| compound | space group | case | functional | remark | result |
|---|---|---|---|---|---|
| InAgYNa(110) | P4mm | 5.1 Å thick | DFT (LDA) | doubtful | DOS within ~0.2 eV of E_F 0.434 states/eV per atom |
| ordered Hf0.5Ti1.5N(010) | Amm2 | 10.4 Å thick | DFT-PBEsol | - | DOS within ~0.2 eV of E_F 0.749 states/eV per atom |
| VHfS4 | C2/m | two-dimensional (2D) nanosheet, 1-layer-thick film | DFT (r2SCAN) | doubtful: the k-mesh, or the interpolation on it, may be too coarse | DOS within ~0.2 eV of E_F 0.283 states/eV per atom |
| NiAs2 | - | (111) slab, about 10 Å thick, with bismuth in place of the outermost arsenic | WC | - | DOS within ~0.2 eV of E_F 0.640 states/eV per atom |
| ordered Hf0.5Zr0.5SeTe | C2/m | two-dimensional (2D) nanosheet, 1-layer-thick film | PBE+D3(BJ) | doubtful | DOS within ~0.2 eV of E_F 0.185 states/eV per atom |
| InHg2(100) | I4/mmm | 9.2 Å thick | LDA (VWN) | - | DOS within ~0.2 eV of E_F 0.357 states/eV per atom |
| CrFe2Al | Fm-3m | - | DFT-PBEsol | - | DOS within ~0.2 eV of E_F 1.005 states/eV per atom; mean Fermi velocity ⟨v_F⟩ 1.282 10⁵ m/s; DOS spin polarization near E_F 81.59 %; maximum spin magnetic moment on a single atom 0.952 Bohr magnetons |
| AlCuRu2(100) | Pmn21 | 4.3 Å thick | PW91 | doubtful | DOS within ~0.2 eV of E_F 0.486 states/eV per atom |
| MnCrTe2(11-20) | P-3m1 | 6.3 Å thick | DFT-PBE | - | DOS within ~0.2 eV of E_F 0.695 states/eV per atom; DOS spin polarization near E_F 20.11 %; maximum spin magnetic moment on a single atom 3.856 Bohr magnetons |
| face-centered cubic Rh(111) | - | 6.6 Å thick | WC | - | DOS within ~0.2 eV of E_F 1.737 states/eV per atom |
| Cu2Co(001) | I4/mmm | 16.5 Å thick | DFT-PBEsol | - | DOS within ~0.2 eV of E_F 0.854 states/eV per atom; DOS spin polarization near E_F -62.79 %; maximum spin magnetic moment on a single atom 1.686 Bohr magnetons |
| HfMoCN | P3m1 | (11-20) surface, 7.4 Å film | DFT (LDA) | - | DOS within ~0.2 eV of E_F 0.561 states/eV per atom |
| MoTiN2(10-10) | P-3m1 | 4.9 Å thick | DFT-PBE | - | DOS within ~0.2 eV of E_F 0.512 states/eV per atom |
| AlZn(11-20) | R-3m | 5.7 Å thick | WC | doubtful: the k-mesh, or the interpolation on it, may be too coarse | DOS within ~0.2 eV of E_F 0.322 states/eV per atom |
| LaTe3 | Cmcm | two-dimensional (2D) nanosheet, 2 monolayers | PBE+D3(BJ) | doubtful | DOS within ~0.2 eV of E_F 0.257 states/eV per atom |
| Cu2Sb-type AlMnGe(001) | P4/nmm | 11.7 Å thick | DFT (LDA) | - | DOS within ~0.2 eV of E_F 0.709 states/eV per atom; DOS spin polarization near E_F -31.14 %; maximum spin magnetic moment on a single atom 1.859 Bohr magnetons |
| MoP | P-6m2 | - | RPBE | - | DOS within ~0.2 eV of E_F 0.404 states/eV per atom; mean Fermi velocity ⟨v_F⟩ 6.029 10⁵ m/s |
| Sn2ZnNi(10-10) | P-3m1 | 7.3 Å thick | DFT (LDA) | - | DOS within ~0.2 eV of E_F 0.630 states/eV per atom |
| Hf2RuNi | P4/mmm | (110) surface, 4.5 Å film | DFT-PBE | - | DOS within ~0.2 eV of E_F 0.648 states/eV per atom |
| ordered InP0.5Sb0.5(11-20) | R-3m | 8.0 Å thick | DFT (r2SCAN) | - | DOS within ~0.2 eV of E_F 0.392 states/eV per atom |
| MoTi3N2(010) | Imm2 | 8.3 Å thick | optB88-vdW | - | DOS within ~0.2 eV of E_F 0.886 states/eV per atom |
| ordered Mg0.75Cd0.25(0001) | P63/mmc | 5.1 Å thick | RPBE | - | DOS within ~0.2 eV of E_F 0.371 states/eV per atom |
| vulcanite CuTe | Pmmn | sheet, 2 layers | DFT (LDA) | - | DOS within ~0.2 eV of E_F 0.372 states/eV per atom |
| TiSi | - | (100) slab, about 10 Å thick, with vanadium in place of the outermost silicon | DFT-PBEsol | - | DOS within ~0.2 eV of E_F 1.013 states/eV per atom |
| FeCo(100) | Cmmm | 8.5 Å thick | DFT (r2SCAN) | - | DOS within ~0.2 eV of E_F 0.510 states/eV per atom; DOS spin polarization near E_F -54.23 %; maximum spin magnetic moment on a single atom 3.196 Bohr magnetons |
| Ni2PdCo(010) | C2/m | 6.5 Å thick | DFT-PBE | - | DOS within ~0.2 eV of E_F 1.359 states/eV per atom; DOS spin polarization near E_F -73.81 %; maximum spin magnetic moment on a single atom 2.044 Bohr magnetons |
| VTaC2(11-20) | R-3m | 7.7 Å thick | DFT-PBE | - | DOS within ~0.2 eV of E_F 0.639 states/eV per atom |
| EuO | - | (110) slab, about 9 Å thick, with gadolinium in place of the outermost europium | DFT-PBEsol | doubtful | DOS within ~0.2 eV of E_F 1.541 states/eV per atom; DOS spin polarization near E_F -0.39 % |
| WTaC2(010) | C2/m | 7.8 Å thick | DFT-PBEsol | - | DOS within ~0.2 eV of E_F 0.448 states/eV per atom |
| CdAuMg2 | Fm-3m | - | WC | - | DOS within ~0.2 eV of E_F 0.284 states/eV per atom; mean Fermi velocity ⟨v_F⟩ 12.81 10⁵ m/s |
| Ga3AsSb2 | P3m1 | - | DFT-PBE | doubtful | DOS within ~0.2 eV of E_F 0.025 states/eV per atom |
| Mo2W | - | (110) slab, about 9 Å thick, with tantalum in place of the outermost molybdenum | DFT (LDA) | - | DOS within ~0.2 eV of E_F 0.763 states/eV per atom |